{"formula": "Ge(111), with one H on each top Ge atom", "case": "reaction Ge-H* + ZnEt2 → Ge-ZnEt* + C2H6 (ligand exchange on a hydrogen-ended surface), 1.25 nm² cell", "xc": "HSE06-D3(BJ)//r2SCAN+rVV10", "remark": "not checked against measurements", "adsorption energy of the reactant before it reacts (negative values mean binding) [eV]": -0.54, "reaction energy with both reactants and products at infinite separation [eV]": -1.40, "pre-desorption reaction energy, from separated reactants to adsorbed products [eV]": -1.63, "E_des of the gaseous product [eV]": 0.23}
{"formula": "(0001) surface of β-Si₃N₄ covered with NH₂ (6.0 nm⁻²) and NH (6.0 nm⁻²)", "case": "reaction N-AlMe(NH2)* + NH3 → N-Al(NH2)2* + CH4 (co-reactant's ligand exchange; following N-H* + AlMe3 → N-AlMe2* + CH4 and then N-AlMe2* + NH3 → N-AlMe(NH2)* + CH4; the grafted Al is bonded to one N and two NH2 of the surface), simulation box cross-sectional area: 1.50 nm2", "xc": "RPBE//r2SCAN+rVV10", "remark": "not checked against measurements", "ΔE_ads of the pre-reaction complex (negative when bound) [eV]": -0.13, "E_rxn (non-interacting reactants to non-interacting products) [eV]": -0.87, "pre-desorption reaction energy E_rxn (vs. separated reactants) [eV]": -0.78, "desorption energy E_des of the gaseous product [eV]": -0.09}
{"formula": "(101)-oriented alpha-cristobalite SiO₂ with a silanol number of 4.9 OH/nm2 (all single silanols)", "case": "reaction O-SiH2(NEt2)* + NH3 → O-SiH(NH2)(NEt2)* + H2 (co-reactant's ligand exchange; following O-H* + SiH2(NEt2)2 → O-SiH2(NEt2)* + HNEt2; the grafted Si is bonded to one O of the surface), simulation box cross-sectional area: 1.63 nm2", "xc": "rev-vdW-DF2//r2SCAN+rVV10", "remark": "not checked against measurements", "ΔE_ads of the pre-reaction complex (negative when bound) [eV]": -0.66, "E_rxn (non-interacting reactants to non-interacting products) [eV]": -0.63, "pre-desorption reaction energy E_rxn (vs. separated reactants) [eV]": -0.70, "desorption energy E_des of the gaseous product [eV]": 0.08}
{"formula": "H-terminated Si(110) (one H per surface Si atom)", "case": "etch step (*Si)(*SiH)2Si(OCH3) + HF(g) → (*Si)(*SiH)SiF(OCH3) + *SiH2 (HF breaking the Si-Si chain bond), simulation box with 1.25 nm² in-plane area", "xc": "rev-vdW-DF2//r2SCAN+rVV10", "remark": "not checked against measurements", "ΔE_ads prior to reaction (< 0 when bound) [eV]": -0.32, "product energy minus the sum of the isolated reactant energies [eV]": -0.15}